First-principles data

Within r²SCAN, melt-quenched amorphous calcium-zirconium-magnesium (67 at.% Ca, 20 at.% Zr and 13 at.% Mg) (remark: a learned potential made the glass) is found to have a gravimetric density of 2.192 g/cm^3, a ⟨CN⟩ of 12.2, a mean bond length ⟨d⟩ of 3.701 Å and a formation energy E_f of 0.133 eV atom⁻¹.

glassy Si-B-Al-O (cation ratio Si:B:Al = 50:35:15) was studied in r2SCAN with HSE06's shift (remark: a learned potential made the glass), where its theoretical optical band gap Eg from the Tauc plot equals 7.45 eV and its n(633 nm) equals 1.469.

glassy In/Si-doped SnO₂ (17 cation % In and 5 cation % Si) was studied in r2SCAN with HSE06's shift (remark: a learned potential made the glass), where its theoretical optical band gap Eg from the Tauc plot equals 2.22 eV and its n(633 nm) equals 2.060.

glassy La-B-Si-Al-O (cation ratio La:B:Si:Al = 30:27:23:20) was studied in r2SCAN with HSE06's shift (remark: a learned potential made the glass), where its n(633 nm) equals 1.744.

amorphous Ta40Si35Y25 oxynitride with 40% N was studied in a learned potential, where its specific mass equals 5.861 g/cm^3, its total atom concentration equals 73.67 atoms/nm³ and its average cation CN equals 5.215.

Within r2SCAN with HSE06's shift, glassy Si-Bi-O (cation ratio Si:Bi = 61:39) (remark: a learned potential made the glass) is found to have a theoretical optical band gap Eg from the Tauc plot of 4.35 eV and a n(633 nm) of 1.846.

glassy silver-silicon-sulfur (8 at.% Ag, 29 at.% Si and 63 at.% S) was studied in r2SCAN with HSE06's shift (remark: a learned potential made the glass), where its n(1550 nm) equals 2.092.

amorphous Ni72La18Au10 was studied in r²SCAN (remark: a learned potential made the glass), where its gravimetric density equals 9.262 g/cm^3, its ⟨CN⟩ equals 11.2, its mean bond length ⟨d⟩ equals 2.739 Å and its formation energy E_f equals -0.153 eV atom⁻¹.

Within a learned potential, amorphous As54Te46 is found to have a specific mass of 5.284 g/cm^3, a total atom concentration of 32.09 atoms/nm³ and a ⟨r⟩ of 2.663.

Within r2SCAN+rVV10, glassy Ti-Nb-La-O (cation ratio Ti:Nb:La = 60:23:17) (remark: a learned potential made the glass) is found to have a gravimetric density of 4.692 g/cm^3, an elastic modulus of 104 GPa, a mean coordination of the cations of 6.08, a mean bond length ⟨d⟩ of 2.081 Å and a formation energy E_f of -3.30 eV atom⁻¹.

Within r2SCAN with HSE06's shift, amorphous Ge35Sb15Te50 (remark: a learned potential made the glass) is found to have a n(1550 nm) of 5.023.

glassy Zn-Ge-W-O (cation ratio Zn:Ge:W = 51:30:19) was studied in r2SCAN+rVV10 (remark: a learned potential made the glass), where its gravimetric density equals 5.591 g/cm^3, its elastic modulus equals 69.3 GPa, its mean coordination of the cations equals 4.49, its mean bond length ⟨d⟩ equals 1.893 Å and its formation energy E_f equals -1.85 eV atom⁻¹.

amorphous Si60Al40 oxynitride with 11% N was studied in r2SCAN+rVV10 (remark: a learned potential made the glass), where its gravimetric density equals 2.585 g/cm^3, its elastic modulus equals 103 GPa, its mean coordination of the cations equals 4.10, its mean bond length ⟨d⟩ equals 1.710 Å and its formation energy E_f equals -2.78 eV atom⁻¹.

glassy Si₃₇.₃O₃₈.₉N₂₃.₈ was studied in r2SCAN with HSE06's shift (remark: a learned potential made the glass), where its theoretical optical band gap Eg from the Tauc plot equals 5.50 eV and its n(633 nm) equals 1.731.

Within a learned potential, glassy arsenic-tellurium-selenium (42 at.% As, 47.6 at.% Te and 10.4 at.% Se) is found to have a specific mass of 5.203 g/cm^3, a total atom concentration of 31.21 atoms/nm³ and a ⟨r⟩ of 2.528.

Within r²SCAN, glassy gallium-antimony-tellurium (18 at.% Ga, 32 at.% Sb and 50 at.% Te) (remark: a learned potential made the glass) is found to have a static relative permittivity of 29.9.

amorphous C67Si25N8 at 2.118 g/cm³ was studied in r2SCAN+rVV10 (remark: a learned potential made the glass), where its elastic modulus equals 162 GPa, its ⟨CN⟩ equals 3.24, its mean bond length ⟨d⟩ equals 1.683 Å, its formation energy E_f equals 0.363 eV atom⁻¹ and its mean normal stress (positive in compression) equals -3.1 GPa.

glassy Hf-Zr-Ta-La-O (cation ratio Hf:Zr:Ta:La = 69:14:12:5) was studied in r2SCAN with HSE06's shift (remark: a learned potential made the glass), where its theoretical optical band gap Eg from the Tauc plot equals 5.07 eV and its n(633 nm) equals 2.111.

Within HSE06, amorphous La50Si37Ta13 oxynitride with 20% N (remark: a learned potential made the glass) is found to have a theoretical band gap including tail states of 4.18 eV.

amorphous Ge16P15Se35Te34 was studied in r2SCAN with HSE06's shift (remark: a learned potential made the glass; this method failed a lab check: Tauc gap, between like materials), where its theoretical optical band gap Eg from the Tauc plot equals 0.931 eV.

glassy Si-Ti-La-Zr-O (cation ratio Si:Ti:La:Zr = 51:25:18:6) was studied in r2SCAN+rVV10 (remark: a learned potential made the glass), where its gravimetric density equals 3.686 g/cm^3, its elastic modulus equals 80.4 GPa, its mean coordination of the cations equals 4.99, its mean bond length ⟨d⟩ equals 1.968 Å and its formation energy E_f equals -3.24 eV atom⁻¹.

glassy Si0.83B0.17O0.589N0.884 was studied in r2SCAN with HSE06's shift (remark: a learned potential made the glass), where its theoretical optical band gap Eg from the Tauc plot equals 4.85 eV and its n(633 nm) equals 1.815.

Within r²SCAN, glassy Zn-Ge-W-O (cation ratio Zn:Ge:W = 52:30:18) (remark: a learned potential made the glass) is found to have a static relative permittivity of 10.7.

Within r2SCAN with HSE06's shift, glassy Si₂PTe₅S₂ (remark: a learned potential made the glass) is found to have a n(1550 nm) of 3.176.